Simulation summary

[r2SCAN+SOC] tetragonal Ca2MgAu4Ga3 in P-4m2, #115: DOS within ~0.2 eV of EF = 0.417 states/eV per atom
[r2SCAN] tetragonal La2TiZnAs2O2 in P-4m2, #115, ε_[100] = +1.5%, uniaxial: DOS within ~0.2 eV of EF = 0.489 states/eV per atom, energy relative to the unstrained structure = 1.775 meV per atom, σ_uniaxial (tensile > 0) = 1.930 GPa
[PBEsol] W2C in P-31m, +2% biaxial strain in the (11-20) plane: DOS within ~0.2 eV of EF = 0.597 states/eV per atom, energy relative to the unstrained structure = 18.20 meV per atom, average in-plane stress (σxx + σyy)/2 (tensile > 0) = 11.57 GPa
[PBEsol] Mo2Ag3Co3 in Amm2, -1.5% uniaxial strain along [010]: DOS within ~0.2 eV of EF = 1.074 states/eV per atom, largest local magnetic moment (spin contribution) = 0.266 Bohr magnetons, energy relative to the unstrained structure = 1.773 meV per atom, σ_uniaxial (tensile > 0) = -2.948 GPa, spin polarisation near the Fermi level = -0.60 %
[PBEsol] tetragonal CrIr4Rh2Pd in P-4m2, #115: DOS within ~0.2 eV of EF = 1.004 states/eV per atom, spin polarisation near the Fermi level = 7.17 %, largest local magnetic moment (spin contribution) = 0.767 Bohr magnetons
[r2SCAN-L] tetragonal ReFeAl in I4mm, #107: DOS within ~0.2 eV of EF = 0.899 states/eV per atom, average band velocity magnitude at EF = 1.711 10⁵ m/s
[rMS-RPBEl] monoclinic TiMo3W2PtIr in Pm, #6: DOS within ~0.2 eV of EF = 0.943 states/eV per atom
[optB88-vdW] orthorhombic V2Cu in Fmmm, #69, ε_biax = +2.4% in the (001) plane (remark: doubtful: the k-mesh, or the interpolation on it, may be too coarse): DOS within ~0.2 eV of EF = 0.905 states/eV per atom
[r2SCAN] orthorhombic Mg2Pt4B in Cmmm, #65, P = 3 GPa: DOS within ~0.2 eV of EF = 0.281 states/eV per atom
[LDA (VWN)] cubic TaRu2In in Fm-3m, #225, applied [110]–[001] shear of +6.75% (remark: doubtful: the average over energy may be far from the value at the Fermi level itself, and can even change the other way): DOS within ~0.2 eV of EF = 0.128 states/eV per atom
[r2SCAN] tetragonal RuFe3Ga4 in P4/mmm, #123 (remark: doubtful: it relaxed to a cell whose proportions differ from the given one's by over 8%): DOS within ~0.2 eV of EF = 0.604 states/eV per atom, spin polarisation near the Fermi level = -51.16 %, largest local magnetic moment (spin contribution) = 2.323 Bohr magnetons
[r2SCAN] tetragonal Sr2FePbO6 in I4/m, #87 (remark: not the ground state): DOS within ~0.2 eV of EF = 0.027 states/eV per atom, spin polarisation near the Fermi level = 22.00 %, largest local magnetic moment (spin contribution) = 3.321 Bohr magnetons